Computed values

Q: What does hybrid DFT (HSE06) give for Y5N (11-20) (R-3m) (6.9 Å thick)?
A: The DOS near EF (about ±0.2 eV) is 1.090 states/eV per atom.

Task: estimate the r2SCAN+D3(BJ) result for Cs2ReFBr5 (100) (I4mm) (14.9 Å thick) (remark: not the ground state).
Answer: maximum atom-resolved spin moment 1.619 Bohr magnetons

Task: estimate the hybrid DFT (HSE06) result for Br(P) in chalcopyrite-type ZnSiP2 (1 in every 16 substituted) (remark: doubtful: it includes the strain energy of another functional's geometry).
Answer: substitution energy 2.36 eV

Task: estimate the r2SCAN+D3(BJ)-ATM result for Bi(Te) (site 1 of 2) in TiTe2 (P6_3mc) (1 in every 16 substituted).
Answer: DOS near EF (about ±0.4 eV) 0.453 states/eV per atom

Task: estimate the hybrid DFT (HSE06) result for Ga substituting for Cd in CdHgS2 (I-42d) (1 in 8) (remark: doubtful: it includes the strain energy of another functional's geometry).
Answer: substitution energy 0.55 eV

In experiments on BaCuSF (P4/nmm), the band gap is 3.2 eV (298 K, bulk, undoped).
Task: estimate the N12-SX result for the (100) surface of BaCuSF (P4/nmm) (16.1 Å film).
Answer: calculated min. direct gap 2.438 eV

Q: What does TM give for Sb(P) (site 1 of 2) in hexagonal ZrP (1 in every 16 substituted) (remark: doubtful: it includes the strain energy of another functional's geometry)?
A: The substitution energy is 2.61 eV.

Task: estimate the DFT (r2SCAN) result for a neutral Au-on-Ag antisite in La3Au2Ag3 (P-62m) (24-atom cell).
Answer: average outward breathing displacement of the defect's nearest neighbours -0.029 Å and largest atomic shift in the host crystal 0.131 Å

Task: estimate the DFT (r2SCAN) result for LiSr4Nb3O12 (Im-3m) (remark: doubtful).
Answer: reciprocal of the direction-averaged inverse hole effective mass 1.337 m_0

Q: What does DFT (r2SCAN) give for Fe3N2 (100) (Pnma) (5.7 Å thick) (remark: doubtful)?
A: The work function is 3.76 eV.

Q: What does GAM give for Nb8W (110) (I4/mmm) (20.8 Å thick) (remark: doubtful: it includes the strain energy of another functional's geometry)?
A: The γ_surf is 2.62 J/m².

Task: estimate the SOGGA result for Zr4Zn2In5 (P2/m) (remark: doubtful: it includes the strain energy of another functional's geometry).
Answer: E_f -0.36 eV/atom

Task: estimate the HSE12s result for Ti3Nb2C2N3 (001) (I4/mmm) (10.8 Å thick) (remark: doubtful).
Answer: work function 3.88 eV

Task: estimate the r2SCAN+D3(BJ) result for an ultrathin sheet of Hf3TiSe8 (R-3m) (2-layer-thick film).
Answer: cleavage energy Ecl 0.33 J/m²

Q: What does r2SCAN+SOC give for Sc(Y) in LaY2Ir7Cu2 (C2/m) (1 in every 6 substituted)?
A: The DOS near EF (about ±0.4 eV) is 0.693 states/eV per atom.

Task: estimate the DFT (r2SCAN) result for Ti(Zr) in Hf2ZrRhAu2Al3 (Amm2) (1 in every 4 substituted).
Answer: lattice constant a 4.095 Å, b 11.61 Å, cell length c 6.691 Å, average nearest-neighbor distance at the 11-coordinate dopant site 2.980 Å and ΔV_atom/V_atom -0.785 %

Task: estimate the hybrid DFT (HSE06) result for Ga(B) in AgBC4N4 (P-43m) (1 in every 4 substituted) (remark: doubtful: it includes the strain energy of another functional's geometry).
Answer: substitution energy 1.13 eV

Task: estimate the vdW-DF2 result for GaSiO3 (10-10) (P-31m) (8.1 Å thick).
Answer: ionization energy 7.70 eV

Q: What does SG4 give for Nb3W13 (Amm2)?
A: The DOS near EF (about ±0.4 eV) is 0.424 states/eV per atom.

Q: What does DFT (r2SCAN) give for V(K)^{0} in KCuH2 (C2/m) (periodic cell with 32 atoms)?
A: The average outward breathing displacement of the defect's nearest neighbours is 0.025 Å and the largest atomic shift in the host crystal is 0.575 Å.

Q: What does DFT (r2SCAN) give for Ag(Ni)^{0} in AgNi2GaF8 (Cmmm) (periodic cell with 24 atoms) (remark: doubtful: the moment doesn't fit the electron count, so bands are partly filled on this k-mesh)?
A: The net spin magnetic moment per cell is 6.117 Bohr magnetons and the maximum atom-resolved spin moment is 1.773 Bohr magnetons.

Q: What does r2SCAN+SOC give for V(Mo)^{0} (site 1 of 3) in TaWMo6 (P4/mmm) (relative to the pure elements, supercell of 32 atoms) (remark: doubtful: it includes the strain energy of another functional's geometry)?
A: The defect formation enthalpy ΔHf is 4.10 eV.

Q: What does DFT-LDA give for Si(C) in eitelite Na2MgC2O6 (1 in every 8 substituted) (remark: doubtful: it includes the strain energy of another functional's geometry)?
A: The substitution energy is -1.86 eV.

Task: estimate the r2SCAN+SOC result for Ba substituting for Y in AlB2-type YB2 (P6/mmm) (1 in 8).
Answer: DOS near EF (about ±0.4 eV) 0.368 states/eV per atom